Crystal; Space group; Case; Theory; E_form [eV]
BaNb4O11; P6_322, no. 182; neutral oxygen vacancy defect (VO), O-rich; r2SCAN; 4.51
InSe3; P1, no. 1; neutral selenium vacancy defect (VSe), Se-rich; r2SCAN+rVV10; 0.14